Simulation summary

[DFT (r2SCAN)] orthorhombic zinc diphosphide (ZnP2) [Imm2]: density = 3.73 g cm⁻³, energy relative to competing phases = 114 meV per atom, cohesive energy of the solid = 2.96 eV atom⁻¹, total DOS at the Fermi energy = 0.10 per eV per atom; vs measured: ZnP2 (β, monoclinic, P21/c): density 3.55 g/cm³
[DFT (r2SCAN)] monoclinic Y8Sc23TcO48 [P2]: density = 4.30 g cm⁻³, energy relative to competing phases = 55 meV per atom, cohesive energy of the solid = 7.09 eV atom⁻¹
[r2SCAN+rVV10] tetragonal KCuTe2 [P4/nmm]: density = 5.19 g cm⁻³, energy relative to competing phases = 12 meV per atom, cohesive energy of the solid = 3.08 eV atom⁻¹, total DOS at the Fermi energy = 0.42 per eV per atom
[DFT (r2SCAN)] orthorhombic Sc24Ti8N33 [Fmm2], no spin: density = 4.53 g cm⁻³, cohesive energy of the solid = 6.51 eV atom⁻¹, total DOS at the Fermi energy = 0.146 per eV per atom
[HSEsol] monoclinic Ag16In15AlSe16S16 [C2]: density = 5.40 g cm⁻³, energy relative to competing phases = 8 meV per atom
[DFT (r2SCAN)] RbAl2Ge2 [I4/mmm]: density = 3.70 g cm⁻³, energy relative to competing phases = -31 meV per atom, cohesive energy of the solid = 3.31 eV atom⁻¹, total DOS at the Fermi energy = 0.33 per eV per atom
[DFT (r2SCAN)] Sr2NiGa [Amm2]: density = 4.40 g cm⁻³, energy relative to competing phases = 69 meV per atom, cohesive energy of the solid = 3.01 eV atom⁻¹, total DOS at the Fermi energy = 0.67 per eV per atom
[r2SCAN+rVV10] Ag2HgSiTe2Se2 [C2]: density = 6.44 g cm⁻³, energy relative to competing phases = 67 meV per atom, cohesive energy of the solid = 2.98 eV atom⁻¹
[r2SCAN+rVV10] tetragonal CsLi2PSe4 [I-42m]: density = 3.77 g cm⁻³, energy relative to competing phases = 45 meV per atom, cohesive energy of the solid = 3.23 eV atom⁻¹
[DFT (PBEsol)] HfTi4N4 [I4/m]: density = 7.31 g cm⁻³, energy relative to competing phases = 44 meV per atom, total DOS at the Fermi energy = 0.47 per eV per atom
[r2SCAN+rVV10] rhombohedral PbBi2Se4 [R-3m]: density = 7.70 g cm⁻³, energy relative to competing phases = 1 meV per atom, cohesive energy of the solid = 3.22 eV atom⁻¹
[r2SCAN0] Sr8Zr7RuO24 [P-1]: density = 5.62 g cm⁻³, energy relative to competing phases = -2 meV per atom
[r2SCANh] NaMo6Se8 [P1]: density = 6.38 g cm⁻³, energy relative to competing phases = 27 meV per atom
[DFT (r2SCAN)] monoclinic K2Cd2O3 [P21/c]: density = 4.58 g cm⁻³, energy relative to competing phases = 0 meV per atom, cohesive energy of the solid = 3.05 eV atom⁻¹
[DFT (r2SCAN)] rhombohedral Ga6Ge5 [R-3c]: density = 5.85 g cm⁻³, energy relative to competing phases = 69 meV per atom, cohesive energy of the solid = 3.24 eV atom⁻¹
[DFT (r2SCAN)] Fe8Ir [R-3]: density = 9.71 g cm⁻³, energy relative to competing phases = 2 meV per atom, cohesive energy of the solid = 5.02 eV atom⁻¹, total DOS at the Fermi energy = 0.64 per eV per atom